Calculated properties

compound; space group; case; method; remark; result
strontium rhodium tin arsenide (SrRh6Sn3As); P-6m2; neutral native Sr interstitial (Sr_i), 33-site supercell; r²SCAN; -; largest atomic shift in the host crystal 1.301 Å
Mg-Pt-Zn-Ga compound MgPt2Zn2Ga2; R-3m; (11-20)-oriented surface, 8.6 Å thin film; r2SCAN+D3(BJ)-ATM; doubtful: it includes the strain energy of another functional's geometry; surface formation energy 1.34 J/m2
InGa7P8; Amm2; Se substituting for P (site 3 of 4), 1 in 16; r²SCAN; -; ΔE_sub 0.90 eV
molybdenum vanadium selenide (MoV3Se8); Pm; neutral missing vanadium atom (Va_V) (site 1 of 3), relative to the pure elements, supercell of 24 atoms; MACE-MPA-0 (machine-learned potential); doubtful: it includes the strain energy of another functional's geometry; energy of formation 3.42 eV
barium platinum antimonide (BaPt2Sb2); C2/m; neutral missing Pt atom (V_Pt) (next to 1 Pt and 4 Sb), 40-site supercell; OFR2; -; near-Fermi-level density of states (DOS, window half-width ≈ 0.4 eV) 0.494 states/eV per atom
potassium sodium silver phosphide (KNa2Ag3P2); R-3m; neutral Na-on-K antisite (Na_K), 32-site supercell; HISS; -; "calculated largest energy gap near the Fermi level 1.053 eV; calculated energy gap between occupied and unoccupied states 1.053 eV"
tantalum vanadium oxide (Ta2VO6); C2/m; neutral missing Ta atom (Va_Ta), 36-site supercell; r2SCAN-L; -; calculated energy gap between occupied and unoccupied states 0.498 eV
calcium palladium indium antimonide (Ca2Pd4InSb3); P-4m2; neutral In-on-Sb antisite (In_Sb) (4-fold site), 30-site supercell; PBEsol; -; near-Fermi-level density of states (DOS, window half-width ≈ 0.4 eV) 0.486 states/eV per atom
Hf-Rh compound Hf2Rh; Fd-3m; Ti replacing Hf (Ti_Hf) (6-fold site), site fraction 1/16; HSE06; -; ΔE_sub 0.06 eV
Zr2InN; Cmcm; -; PBEsol; without LO-TO splitting; highest Γ-point phonon frequency 528 1/cm
Nb-Pt-Pd compound NbPt2Pd6; C2/m; (001)-oriented surface, 11.8 Å thin film; HSE12s; -; calculated band-gap energy 0.00 eV
Y-Ni-Au compound Y5NiAu4; P4/mmm; (101)-oriented surface, 10.3 Å thin film; r²SCAN; -; "average nearest-neighbor distance 2.904 Å; z_max − z_min of the slab's atomic positions 9.843 Å; minimum nearest-neighbour distance 2.676 Å"